| formula | space group | case | functional | remark | result |
|---|---|---|---|---|---|
| monoclinic lanthanum tantalate | P2/c | - | MACE-MPA-0 (machine-learned potential) | - | energy of formation -3.43 eV/atom |
| monoclinic Mg2La3In4 | C2/m | (001) surface plane, 17.2 Å film | r²SCAN | - | surface energy 0.73 J/m2 |
| orthorhombic La2Fe2CoPtB4 | C222 | - | GGA-PBEsol | doubtful: it relaxed to a cell whose proportions differ from the given one's by over 8% | bulk modulus 142 GPa |
| trigonal TaSn2SSe5 | P3m1 | lead dopant on a tin site (next to 6 Se), 1 in 8 | r²SCAN+D3(BJ) | - | density of states within about 0.4 eV of the Fermi level 0.244 states/eV per atom |